Crystal  Space group  Case  Functional  Harmonic frequency calculated in the 64-atom host supercell with one k-point [1/cm]
zinc-blende SiGe  F-43m  B on Ge's site next to interstitial O, an ordered alloy, charge -1, Cs symmetry, local vibrational mode: the 2nd highest of 11  PBEsol at r²SCAN's lattice  750